{"compound": "Cl_S + V_S (same atomic plane) in a free-standing 2H-MoS2 ML", "method": "r²SCAN+rVV10", "remark": "a lower bound, as the guest's own compounds aren't counted; not checked against measurements", "formation energy when neutral (Mo-rich, with Cl from Cl2 gas) [eV]": 0.64, "formation energy when neutral (S-rich, with Cl from Cl2 gas) [eV]": 3.42}